First-principles data

- a-InGaZnO4 obtained at a quenching rate of 3 K ps⁻¹, In atom (neighbours O at 2.09, 2.10, 2.11 and 2.18 Å; nearest metal In at 3.24 Å; 2.22 Å from the defect) with the most spin in its sphere at an O vacancy with one H 2.8 Å away (charge 0; as H on metal; the missing O was bonded to 1 Ga and 3 Zn; the metals nearest to the vacant site are Zn at 1.9 Å, In at 2.2 Å, Zn at 2.6 Å, Zn at 2.7 Å and Zn at 3.1 Å): r2SCAN meta-GGA (remark: a learned potential made the glass; it may ionize in a larger cell; this form is never the stable one in HSE06) N_s↑ − N_s↓ in the atom's PAW sphere 0.055 electrons, p-electron spin moment of the atom within its PAW sphere 0.038 electrons, d-orbital spin population in the atom's PAW sphere 0.009 electrons
- In-Ga-O in the amorphous phase (In:Ga at. ratio 1:5), O atom (neighbours Ga at 1.79 Å (which has 3 O), Ga at 2.07 Å (5 O), In at 2.13 Å (4 O); 2.61 Å from the defect) at an O vacancy with one H 3.9 Å away (charge 0; as H on metal; the missing O was bonded to 1 In and 2 Ga; the metals nearest to the vacant site are Ga at 1.8 Å, In at 1.8 Å, Ga at 2.3 Å, In at 3.3 Å and Ga at 3.5 Å): LAK on r2SCAN geometries (remark: a learned potential made the glass; this form is never the stable one in HSE06) N_s↑ − N_s↓ in the atom's PAW sphere 0.003 electrons, p-electron spin moment of the atom within its PAW sphere 0.070 electrons
- a-In–Ga–Zn–O with cation ratio In:Ga:Zn = 1:3:2, Ga atom (neighbours O at 1.78, 1.82 and 1.83 Å; nearest metal Zn at 2.65 Å; 1.9 Å from the defect) at an O vacancy with one H 4.2 Å away (charge 0; as H on metal; the missing O was bonded to 2 In and 1 Ga; the metals nearest to the vacant site are Ga at 1.9 Å, Zn at 1.9 Å, Zn at 2.3 Å, In at 3.1 Å and Ga at 3.8 Å): HSE06 on r2SCAN geometries (remark: a learned potential made the glass; this form is never the stable one in HSE06) N_s↑ − N_s↓ in the atom's PAW sphere 0.034 electrons, p-electron spin moment of the atom within its PAW sphere 0.055 electrons, d-orbital spin population in the atom's PAW sphere 0.018 electrons
- a-In–Ga–Zn–O with cation ratio In:Ga:Zn = 5:1:6, H atom (neighbours Ga at 1.62 Å (which has 3 O), In at 2.13 Å (3 O); nearest O at 2.74 and 2.82 Å) at an O vacancy holding one H (charge 0; as H on metal; the missing O was bonded to 1 In, 1 Ga and 1 Zn; nearest metals Ga at 2.0 Å, In at 2.1 Å, Zn at 2.5 Å, Zn at 3.3 Å and Zn at 3.7 Å): r2SCAN meta-GGA (remark: a learned potential made the glass; it may ionize in a larger cell; this form is never the stable one in HSE06) N_s↑ − N_s↓ in the atom's PAW sphere 0.024 electrons
- amorphous Ga2O3, Ga atom (neighbours O at 1.86, 1.96, 1.97, 1.97 and 2.01 Å; nearest metal Ga at 3.04 Å; 4.2 Å from the defect) at an O vacancy holding one H (charge 0; as H on metal; the missing O was bonded to 4 Ga; nearest metals Ga at 1.7 Å, Ga at 2.2 Å, Ga at 2.2 Å, Ga at 2.3 Å and Ga at 3.4 Å): LAK on r2SCAN geometries (remark: a learned potential made the glass; this form is never the stable one in HSE06) N_s↑ − N_s↓ in the atom's PAW sphere 0.004 electrons, p-electron spin moment of the atom within its PAW sphere 0.003 electrons, d-orbital spin population in the atom's PAW sphere 0.001 electrons
- a-In–Ga–Zn–O with cation ratio In:Ga:Zn = 1:1:2, Ga atom (neighbours O at 1.81, 1.82 and 1.86 Å; nearest metal Ga at 2.85 Å; 1.35 Å from the defect) at an O vacancy with one H 3.4 Å away (charge 0; as H on metal; the missing O was bonded to 2 Ga and 1 Zn; the metals nearest to the vacant site are Ga at 1.3 Å, Ga at 2.0 Å, Zn at 2.6 Å, Zn at 3.1 Å and Zn at 3.4 Å): r2SCAN meta-GGA (remark: a learned potential made the glass; this form is never the stable one in HSE06) N_s↑ − N_s↓ in the atom's PAW sphere 0.020 electrons, p-electron spin moment of the atom within its PAW sphere 0.054 electrons, d-orbital spin population in the atom's PAW sphere 0.017 electrons
- Ga-Zn-O in the amorphous phase (Ga:Zn at. ratio 1:1), O atom (neighbours Ga at 1.90 Å (which has 4 O), Ga at 1.96 Å (4 O), Zn at 1.99 Å (3 O), Zn at 2.19 Å (4 O); 2.9 Å from the defect) at an O vacancy with one H 2.5 Å away (charge 0; as H on metal; the missing O was bonded to 1 Ga and 2 Zn; the metals nearest to the vacant site are Ga at 1.6 Å, Zn at 1.7 Å, Zn at 2.3 Å, Ga at 3.2 Å and Ga at 3.4 Å): LAK on r2SCAN geometries (remark: a learned potential made the glass; this form is never the stable one in HSE06) N_s↑ − N_s↓ in the atom's PAW sphere 0.004 electrons, p-electron spin moment of the atom within its PAW sphere 0.044 electrons
- amorphous In-Ga oxide (In:Ga = 3:1), H atom (neighbours Ga at 1.54 Å (which has 3 O); nearest O at 2.27 and 2.75 Å) at an O vacancy holding one H (charge 0; as H on metal; the missing O was bonded to 2 In and 1 Ga; nearest metals In at 2.0 Å, Ga at 2.2 Å, Ga at 2.9 Å, In at 3.3 Å and In at 3.6 Å): LAK on r2SCAN geometries (remark: a learned potential made the glass; it may ionize in a larger cell; this form is never the stable one in HSE06) N_s↑ − N_s↓ in the atom's PAW sphere 0.009 electrons
- amorphous In-Ga-Zn oxide (In:Ga:Zn = 3:1:1), In atom (neighbours O at 2.08, 2.13, 2.19 and 2.20 Å; nearest metal Ga at 3.05 Å; 1.87 Å from the defect) with the most spin in its sphere at an O vacancy holding one H (charge 0; as H on metal; the missing O was bonded to 2 In and 1 Zn; nearest metals In at 1.9 Å, Zn at 2.0 Å, In at 2.5 Å, Ga at 3.3 Å and In at 3.5 Å): LAK on r2SCAN geometries (remark: a learned potential made the glass; it may ionize in a larger cell; this form is never the stable one in HSE06) N_s↑ − N_s↓ in the atom's PAW sphere 0.126 electrons, p-electron spin moment of the atom within its PAW sphere 0.104 electrons, d-orbital spin population in the atom's PAW sphere 0.000 electrons
- amorphous In-Ga-Zn oxide (In:Ga:Zn = 1:3:6), O atom (neighbours Zn at 1.90 Å (which has 3 O), Zn at 1.93 Å (3 O), Zn at 1.99 Å (4 O), Zn at 2.08 Å (4 O); H at 2.29 Å; 1.85 Å from the defect) at an O vacancy with one H 4.0 Å away (charge 0; as H on metal; the missing O was bonded to 1 Ga and 3 Zn; the metals nearest to the vacant site are Zn at 1.6 Å, Zn at 1.7 Å, Zn at 1.8 Å, Zn at 3.5 Å and Zn at 3.5 Å): HSE06 on r2SCAN geometries (remark: a learned potential made the glass; this form is never the stable one in HSE06) N_s↑ − N_s↓ in the atom's PAW sphere 0.006 electrons, p-electron spin moment of the atom within its PAW sphere 0.101 electrons
- Ga-Zn-O in the amorphous phase (Ga:Zn at. ratio 5:1), O atom (neighbours Ga at 1.90 Å (which has 3 O), Ga at 1.92 Å (4 O), Ga at 1.95 Å (5 O); 6.61 Å from the defect) at an O vacancy (charge +1; the missing O was bonded to 4 Ga; nearest metals Ga at 1.8 Å, Ga at 2.0 Å, Ga at 2.2 Å, Ga at 2.4 Å and Ga at 3.0 Å): LAK on r2SCAN geometries (remark: a learned potential made the glass; this form is never the stable one in HSE06) N_s↑ − N_s↓ in the atom's PAW sphere 0.010 electrons, p-electron spin moment of the atom within its PAW sphere 0.062 electrons
- a-In–Ga–Zn–O with cation ratio In:Ga:Zn = 2:3:1, In atom (neighbours O at 2.05, 2.09, 2.11, 2.15 and 2.24 Å; nearest metal Ga at 2.95 Å; 2.57 Å from the defect) at an O vacancy with one H 3.0 Å away (charge 0; as H on metal; the missing O was bonded to 2 In, 1 Ga and 1 Zn; the metals nearest to the vacant site are In at 1.9 Å, In at 2.0 Å, In at 2.6 Å, In at 2.9 Å and In at 3.4 Å): LAK on r2SCAN geometries (remark: a learned potential made the glass; the structure isn't a minimum in HSE06; this form is never the stable one in HSE06) N_s↑ − N_s↓ in the atom's PAW sphere 0.000 electrons, p-electron spin moment of the atom within its PAW sphere -0.002 electrons, d-orbital spin population in the atom's PAW sphere 0.001 electrons